First-principles data

## Mo(NMe2)4 adsorbed on α-cristobalite SiO2(101) with 2.4 OSiMe3 and 2.4 OH per nm², molecularly adsorbed at 0.61 per nm²
r2SCAN+rVV10 results
remark: one of several forms of this termination
adsorbate charge state from Bader charge analysis (net charge, electron gain negative): 0.01 e
change in vacuum level on adsorption: 0.00 eV

## adsorbate-free Mo(110), C atom (bonded to 3 H and Pt, and to 2 Mo of the surface) of intact adsorbed Pt(MeCp)Me3, surface coverage 0.89 nm⁻²
RPBE ΔSCF on r2SCAN+rVV10 geometries results
remark: its lab check passed, but had no case like this; partly dissociated, with a bond stretched by over 18%
BE(C 1s) relative to the Fermi edge with single-line experimental calibration: 283.98 eV

## amorphous InGaZnO4, Ga atom (bonded to 4 O; 2.61 Å from the defect) at an O vacancy (charge +2; the missing O was bonded to 1 In and 2 Ga; nearest metals In at 2.1 Å, Ga at 2.6 Å, Ga at 2.7 Å, Ga at 2.8 Å and Zn at 3.0 Å)
r2SCAN results
remark: not checked against measurements; a learned potential made the glass; includes a lasting rearrangement of the glass; without the cell's charged background, about 0.2 eV higher per unit of positive charge; with the core hole its sign may differ
initial-state contribution to the Ga 1s binding energy shift from the average over Ga atoms in the defect-free film: -0.07 eV
defect-induced initial-state shift in the Ga 1s binding energy of the same atom: -0.46 eV

## CH2NH2 adsorbate on Ru(10-15)
RPBE//rev-vdW-DF2 results
remark: the same calculation in rev-vdW-DF2 missed its lab check
formation energy (gas-phase references: CH4, NH3, H2): 0.55 eV